Calculated properties

Task: estimate the r²SCAN and HSE06 result for Gd3InO6 (gadolinium indium oxide) [Cmc21, No. 36] (remark: signs depend on the cell's orientation).
Answer: piezoelectric polarisation per unit strain, e15 0.31 C m⁻², piezoelectric polarisation per unit strain, e24 0.54 C m⁻², piezoelectric polarisation per unit strain, e31 -0.06 C m⁻², piezoelectric polarisation per unit strain, e32 0.48 C m⁻² and piezoelectric polarisation per unit strain, e33 0.35 C m⁻²

Q: What does r2SCAN give for BeSiAsP [Cc, No. 9] (remark: signs depend on the cell's orientation)?
A: The piezoelectric polarisation per unit strain, e11 is -0.06 C m⁻², the piezoelectric polarisation per unit strain, e12 is -0.03 C m⁻², the piezoelectric polarisation per unit strain, e13 is -0.03 C m⁻², the piezoelectric polarisation per unit strain, e15 is 0.18 C m⁻², the piezoelectric polarisation per unit strain, e24 is -0.18 C m⁻² and the piezoelectric polarisation per unit strain, e26 is 0.01 C m⁻².

Q: What does r²SCAN+rVV10 and r²SCAN give for BaSrCa2Sb2O [I4mm] (remark: signs depend on the cell's orientation)?
A: The piezoelectric polarisation per unit strain, e15 is 0.10 C m⁻², the piezoelectric polarisation per unit strain, e31 is 0.14 C m⁻² and the piezoelectric polarisation per unit strain, e33 is -0.94 C m⁻².

Q: What does r²SCAN+rVV10 and r²SCAN give for Na3Ca3AlSb4 [P63mc] (remark: signs depend on the cell's orientation)?
A: The piezoelectric polarisation per unit strain, e15 is 0.02 C m⁻², the piezoelectric polarisation per unit strain, e31 is 0.26 C m⁻² and the piezoelectric polarisation per unit strain, e33 is -0.59 C m⁻².

Q: What does r2SCAN give for CuAlSeS [I212121, No. 24] (remark: signs depend on the cell's orientation)?
A: The piezoelectric polarisation per unit strain, e14 is -0.08 C m⁻², the piezoelectric polarisation per unit strain, e25 is -0.09 C m⁻² and the piezoelectric polarisation per unit strain, e36 is -0.08 C m⁻².

Q: What does r²SCAN+rVV10 and r²SCAN give for SiP2S6 [R3, No. 146] (remark: signs depend on the cell's orientation)?
A: The piezoelectric polarisation per unit strain, e11 is 0.01 C m⁻², the piezoelectric polarisation per unit strain, e14 is -0.01 C m⁻², the piezoelectric polarisation per unit strain, e15 is 0.03 C m⁻², the piezoelectric polarisation per unit strain, e22 is -0.26 C m⁻², the piezoelectric polarisation per unit strain, e31 is -0.02 C m⁻² and the piezoelectric polarisation per unit strain, e33 is 0.04 C m⁻².

Q: What does r²SCAN+rVV10 and r²SCAN give for SeS2 (selenium disulphide) [P1, No. 1] (remark: signs depend on the cell's orientation)?
A: The piezoelectric polarisation per unit strain, e21 is 0.03 C m⁻², the piezoelectric polarisation per unit strain, e22 is 0.12 C m⁻², the piezoelectric polarisation per unit strain, e23 is -0.02 C m⁻², the piezoelectric polarisation per unit strain, e24 is 0.00 C m⁻², the piezoelectric polarisation per unit strain, e25 is -0.03 C m⁻² and the piezoelectric polarisation per unit strain, e26 is 0.05 C m⁻².

Q: What does r²SCAN+rVV10 and r²SCAN give for ordered Cd0.5Zn0.5Te [R3m, No. 160] (remark: signs depend on the cell's orientation)?
A: The piezoelectric polarisation per unit strain, e15 is -0.02 C m⁻², the piezoelectric polarisation per unit strain, e22 is 0.00 C m⁻², the piezoelectric polarisation per unit strain, e31 is -0.02 C m⁻² and the piezoelectric polarisation per unit strain, e33 is 0.03 C m⁻².

Q: What does r2SCAN give for Ag2BiO3 (silver bismuth oxide) [Pnn2, No. 34] (remark: signs depend on the cell's orientation)?
A: The piezoelectric polarisation per unit strain, e15 is -0.45 C m⁻², the piezoelectric polarisation per unit strain, e24 is 0.34 C m⁻², the piezoelectric polarisation per unit strain, e31 is 0.39 C m⁻², the piezoelectric polarisation per unit strain, e32 is 0.14 C m⁻² and the piezoelectric polarisation per unit strain, e33 is 1.56 C m⁻².

Task: estimate the r2SCAN result for GeRuSe [Pmn21] (remark: signs depend on the cell's orientation).
Answer: piezoelectric polarisation per unit strain, e15 0.10 C m⁻², piezoelectric polarisation per unit strain, e24 0.63 C m⁻², piezoelectric polarisation per unit strain, e31 0.31 C m⁻², piezoelectric polarisation per unit strain, e32 0.56 C m⁻² and piezoelectric polarisation per unit strain, e33 0.77 C m⁻²

Q: What does r²SCAN+U and HSE06 give for Ti2O2F3 [Cc, No. 9] (remark: signs depend on the cell's orientation)?
A: The piezoelectric polarisation per unit strain, e11 is 0.06 C m⁻², the piezoelectric polarisation per unit strain, e12 is 0.12 C m⁻², the piezoelectric polarisation per unit strain, e13 is 0.00 C m⁻², the piezoelectric polarisation per unit strain, e15 is -0.25 C m⁻², the piezoelectric polarisation per unit strain, e24 is -0.76 C m⁻² and the piezoelectric polarisation per unit strain, e26 is 0.35 C m⁻².

Task: estimate the r²SCAN and HSE06 result for BiTiRuO6 (bismuth titanium ruthenium oxide) [P312, No. 149] (remark: signs depend on the cell's orientation).
Answer: piezoelectric polarisation per unit strain, e14 -0.57 C m⁻² and piezoelectric polarisation per unit strain, e22 0.74 C m⁻²

Q: What does r²SCAN+rVV10 and r²SCAN give for Ba4SbPO [I4mm, No. 107] (remark: signs depend on the cell's orientation)?
A: The piezoelectric polarisation per unit strain, e15 is -0.01 C m⁻², the piezoelectric polarisation per unit strain, e31 is -0.06 C m⁻² and the piezoelectric polarisation per unit strain, e33 is 0.31 C m⁻².

Q: What does r²SCAN+rVV10 and r²SCAN give for Se2O2F2 [C2, No. 5] (remark: signs depend on the cell's orientation)?
A: The piezoelectric polarisation per unit strain, e14 is -0.29 C m⁻², the piezoelectric polarisation per unit strain, e16 is 0.87 C m⁻², the piezoelectric polarisation per unit strain, e21 is 1.24 C m⁻², the piezoelectric polarisation per unit strain, e22 is 1.52 C m⁻², the piezoelectric polarisation per unit strain, e23 is 0.41 C m⁻² and the piezoelectric polarisation per unit strain, e25 is -0.17 C m⁻².

Q: What does r²SCAN+rVV10 and r²SCAN give for SrZnSnSe4 (strontium zinc tin selenide) [Ama2, No. 40] (remark: signs depend on the cell's orientation)?
A: The piezoelectric polarisation per unit strain, e15 is 0.06 C m⁻², the piezoelectric polarisation per unit strain, e24 is -0.13 C m⁻², the piezoelectric polarisation per unit strain, e31 is -0.03 C m⁻², the piezoelectric polarisation per unit strain, e32 is -0.11 C m⁻² and the piezoelectric polarisation per unit strain, e33 is -0.02 C m⁻².

Q: What does r2SCAN give for NdAl3(BO3)4 [R32] (remark: signs depend on the cell's orientation)?
A: The piezoelectric polarisation per unit strain, e11 is -0.96 C m⁻² and the piezoelectric polarisation per unit strain, e14 is 0.35 C m⁻².

Task: estimate the r²SCAN+rVV10 and r²SCAN result for Ag2(NH3)4SO4 [P-421c, No. 114] (remark: signs depend on the cell's orientation).
Answer: piezoelectric polarisation per unit strain, e14 0.03 C m⁻² and piezoelectric polarisation per unit strain, e36 0.04 C m⁻²

Q: What does r2SCAN give for ordered Al2CSe0.5S0.5 [I-4, No. 82] (remark: signs depend on the cell's orientation)?
A: The piezoelectric polarisation per unit strain, e14 is 0.08 C m⁻², the piezoelectric polarisation per unit strain, e15 is -0.02 C m⁻², the piezoelectric polarisation per unit strain, e31 is -0.04 C m⁻² and the piezoelectric polarisation per unit strain, e36 is 0.20 C m⁻².

Task: estimate the r²SCAN+rVV10 and r²SCAN result for La3AlS6 (lanthanum aluminum sulfide) [Cmc21, No. 36] (remark: signs depend on the cell's orientation).
Answer: piezoelectric polarisation per unit strain, e15 0.07 C m⁻², piezoelectric polarisation per unit strain, e24 -0.03 C m⁻², piezoelectric polarisation per unit strain, e31 -0.06 C m⁻², piezoelectric polarisation per unit strain, e32 -0.17 C m⁻² and piezoelectric polarisation per unit strain, e33 -0.07 C m⁻²

Task: estimate the r2SCAN result for RbSr(CO3)F [P-6m2, No. 187] (remark: signs depend on the cell's orientation).
Answer: piezoelectric polarisation per unit strain, e22 -0.06 C m⁻²

Task: estimate the r2SCAN result for SD-Li2PO2N (remark: signs depend on the cell's orientation).
Answer: piezoelectric polarisation per unit strain, e15 -0.19 C m⁻², piezoelectric polarisation per unit strain, e24 -0.13 C m⁻², piezoelectric polarisation per unit strain, e31 -0.33 C m⁻², piezoelectric polarisation per unit strain, e32 -0.41 C m⁻² and piezoelectric polarisation per unit strain, e33 0.90 C m⁻²

Task: estimate the r2SCAN result for KYP4O12 (potassium yttrium polyphosphate) [P21, No. 4] (remark: signs depend on the cell's orientation).
Answer: piezoelectric polarisation per unit strain, e14 -0.12 C m⁻², piezoelectric polarisation per unit strain, e16 0.06 C m⁻², piezoelectric polarisation per unit strain, e21 -0.11 C m⁻², piezoelectric polarisation per unit strain, e22 -0.35 C m⁻², piezoelectric polarisation per unit strain, e23 0.12 C m⁻² and piezoelectric polarisation per unit strain, e25 -0.21 C m⁻²

Q: What does r2SCAN give for ordered CuIn0.5Al0.5SeS [C2, No. 5] (remark: signs depend on the cell's orientation)?
A: The piezoelectric polarisation per unit strain, e34 is 0.15 C m⁻² and the piezoelectric polarisation per unit strain, e36 is -0.03 C m⁻².

Task: estimate the r²SCAN+rVV10 and r²SCAN result for ordered Cd0.5Zn0.5Te0.5Se0.5 [R3m, No. 160] (remark: signs depend on the cell's orientation).
Answer: piezoelectric polarisation per unit strain, e15 -0.02 C m⁻², piezoelectric polarisation per unit strain, e22 0.05 C m⁻², piezoelectric polarisation per unit strain, e31 0.02 C m⁻² and piezoelectric polarisation per unit strain, e33 0.06 C m⁻²